Calculated properties

a-InZnO (In:Zn = 1:1), O atom (bonded to 3 In; to 3 In and 1 Zn without the defect; 2.62 Å from the defect) at an O vacancy holding one H (charge +1; as H on metal; the missing O was bonded to 1 In and 2 Zn; nearest metals Zn at 1.8 Å, Zn at 1.9 Å, In at 2.4 Å, In at 3.4 Å and Zn at 3.5 Å) by LAK on r²SCAN geometries (remark: such values missed their lab check; a learned potential made the glass) -> ¹⁷O quadrupolar coupling constant C_Q 5.52 MHz
the aqueous oxidation of the Ge-Si bond of Ge(SiH3)3-SiH3 (a cluster model of SiGe) by H2O2 with HCl, 3 further explicit waters, etchant at 1 mol/L, its parts already together, one-step oxidation by r²SCAN-D4/SMD//B3LYP-D4 (remark: this method missed its lab check) -> Gibbs free energy of the reactant complex relative to the separated reactants at 25 °C 33.8 kJ mol⁻¹, ΔG‡ (separated-reactant reference), Ge-O and Si-O formation with Ge-Si and O-O rupture and H transfer, 25 °C 86.2 kJ mol⁻¹, Gibbs free energy change from the separated reactants to the product complex at 25 °C -390.9 kJ mol⁻¹
amorphous mixed oxide of indium, gallium and zinc in the atomic proportions 3:1:1, O atom (bonded to 3 In and 1 Ga; to 3 In and 1 Zn without the defect; 2.94 Å from the defect) at interstitial H (charge -1; as a hydroxyl; nearest metals In at 2.3 Å, Zn at 2.3 Å, Zn at 2.6 Å, In at 2.7 Å and In at 2.8 Å) by HSE06 on r²SCAN geometries (remark: such values missed their lab check; a learned potential made the glass; it may ionize in a larger cell; metals trap two of the electrons, and in HSE06 such forms are almost never as stable as charge +1) -> ¹⁷O quadrupolar coupling constant C_Q -3.40 MHz
amorphous In-Ga oxide (In:Ga = 1:2), Ga atom (bonded to 6 O at 1.95 to 2.05 Å), defect-free, quenched sample 4 by r²SCAN with semicore states (remark: such values missed their lab check; a learned potential made the glass) -> ⁷¹Ga NMR quadrupolar coupling parameter C_Q 10.7 MHz
Pt(001)/P4mm-BaTiO3(001)/Pt(001) junction in short circuit, 17 cation planes thick, ending in TiO2, fcc Pt strained to fit the film, abrupt single-domain model, with Nb in place of all the outermost cations at its top interface, polarized toward the top interface, reached by spontaneous reversal from the opposite polarity, at the interface that the polarization points away from by r²SCAN+rVV10 (remark: not checked against measurements) -> interfacial O–Pt contact density (O in the film, Pt in the electrode) 12.7 per nm², d_min(O_film–Pt_electrode) 2.09 Å, mean interfacial bond length between film O and electrode Pt 2.11 Å, interfacial Ti–Pt contact density (Ti in the film, Pt in the electrode) 25.4 per nm², d_min(Ti_film–Pt_electrode) 2.93 Å, mean interfacial bond length between film Ti and electrode Pt 2.94 Å
chlorinated α-Al2O3(0001) with 5.1 terminal Cl/nm² and 5.1 bridging OH/nm², reaction O-H* + ZrCp(NMe2)3 → O-Zr(C5H5)(NMe2)2* + HNMe2 (first ligand exchange), 1.37 nm² surface cell by RPBE//r²SCAN+rVV10 (remark: not checked against measurements) -> energy of the adsorbed products relative to the separated reactants, before desorption 4.20 eV
SiH3SiHSiH3–H bond-breaking step Si3H8* → SiH3SiHSiH3* + H* on Si-terminated CoSi2(111) with 1.3 iPr-amd nm⁻² preadsorbed, 1.49 nm² cell, iPr-amd: N,N'-diisopropylacetamidinate by RPBE//rev-vdW-DF2 -> energy of the activated complex relative to the reactant in the gas phase 2.26 eV
amorphous mixed oxide of indium, gallium and zinc in the atomic proportions 1:3:6, O atom (bonded to 1 In, 1 Ga and 2 Zn; 2.79 Å from the defect) at interstitial H (charge -1; as H on metal; nearest metals Zn at 1.7 Å, Zn at 1.9 Å, Zn at 2.0 Å, Zn at 3.1 Å and Zn at 3.4 Å) by LAK on r²SCAN geometries (remark: such values missed their lab check; a learned potential made the glass; usually not the lowest form at this charge; includes a lasting rearrangement of the glass) -> ¹⁷O quadrupolar coupling constant C_Q -2.66 MHz
atomic chlorine (one atom) on freestanding 1L 1H-WS2 with one vacancy in the top S sublayer, where it lands from above by RPBE-D3(0) on r²SCAN+rVV10 geometries -> net spin magnetisation 1 μB
monoclinic HfO2 (P21/c), Si on Hf's site next to W on Hf's site, net spin 2 μB at charge -2 and 1 μB at charge -3, in a metastable form at charge -2 by r2SCAN (remark: the pair isn't bound at some charges; one charge would lose its carrier to a band; such energies were too low in their lab check) -> vertical photoionization energy for electron emission from charge state -3 0.69 eV
Mg segregant at the Σ3 (111)[1-10] STGB in bcc W, solute swapped for a W atom 2.9 Å from the plane of the boundary, one per 0.70 nm² of boundary area by r2SCAN (remark: this method missed its lab check) -> energy of the segregated solute minus that of the solute on a substitutional site in bulk W 0.21 eV
surface reaction Rh(cyclo[C(CH2)CHCHCHCH])_ads → Rh_ads + cyclo[C(CH2)CHCHCHCH]_ads on Rh(111) by harmonic transition-state theory on r²SCAN+rVV10//rev-vdW-DF2 (remark: the same calculation in rev-vdW-DF2 missed its lab check on barriers; an adsorbate's ring lies on the surface, and has nearly left its metal; the saddle has no imaginary mode on a rigid slab; the slab's lower magnetic state isn't used) -> 200 °C forward rate constant, log10(k/s⁻¹) 8.6, 300 °C forward rate constant, log10(k/s⁻¹) 9.3, 400 °C forward rate constant, log10(k/s⁻¹) 9.9